{"compound": "H interstitial near Si3N4 on both polar faces of Al0.25Ga0.75N", "system": "1.4 Å into the amorphous Si3N4 from interface 1, the metal face, (0001), of Al0.25Ga0.75N against Si3N4, bonded to 1 N at charge +1, bonded to 1 Si at charge -1", "method": "HSE06 hybrid DFT", "remark": "one site in one model; a metastable level; the defect moves or rebonds away from this site; the H stays a proton, with its electrons on the stack's own atoms; this method missed its lab check", "transition level above valence band of Al0.25Ga0.75N (0/-1) [eV]": 2.22, "transition level below conduction band of Al0.25Ga0.75N (0/-1) [eV]": 1.50, "transition level above valence band of amorphous Si3N4 (0/-1) [eV]": 1.55, "transition level below conduction band of amorphous Si3N4 (0/-1) [eV]": 2.90}
{"compound": "near-interface H_i at the Al0.25Ga0.75N(0001)/Al2O3 interface", "system": "a-Al2O3 on Ga-face Al0.25Ga0.75N(0001), interface 1, 5.0 Å into the a-Al2O3, 1 O neighbours for q = +1, 2 Al for q = -1", "method": "r2SCAN meta-GGA", "remark": "one site in one model; its depth differs with its charge; the same calculation in HSE06 missed its lab check", "transition level above valence band of Al0.25Ga0.75N (+1/-1) [eV]": 2.50}
{"compound": "near-interface N dangling bond back-bonded to two Ga and one Al for SiO2 on polar Al0.25Ga0.75N faces", "system": "1.1 Å from the SiO2/N-face Al0.25Ga0.75N(000-1) interface (interface 2), on the Al0.25Ga0.75N side", "method": "TASK", "remark": "one site in one model; the same calculation in HSE06 failed its lab check on Si and SiC", "transition level above valence band of Al0.25Ga0.75N (0/-1) [eV]": 1.23}